Simulation summary

rhombohedral KTbS$_2$ (R-3m) by r²SCAN (remark: 4f moments left out) -> magnetization M 0.00 μB/atom
orthorhombic Sr$_2$HgN (Cmcm) by r²SCAN -> magnetization M 0.00 μB/atom
PrNdCo4 (Pmmm) by r²SCAN (remark: 4f moments left out) -> magnetization M 0.00 μB/atom
rhombohedral Cr$_2$Ta$_2$O$_{11}$ (R-3m) by r²SCAN -> magnetization M 0.00 μB/atom
trigonal Sc$_2$HCl$_2$ (P-3m1) by r²SCAN (remark: the magnetic order is undecided) -> magnetization M 0.11 μB/atom
monoclinic NdMoO$_4$ (P2$_1$/c) by HSE (remark: 4f moments left out) -> magnetization M 0.00 μB/atom
α-titanium nitride bromide by r²SCAN+D4 -> magnetization M 0.00 μB/atom
Ni2P (P-62m) by r²SCAN -> magnetization M 0.00 μB/atom